compound; symmetry; system; theory; surface energy [J/m2]
ScNiZn; Pnma; (210) surface, no spin; r2SCAN+rVV10; 1.64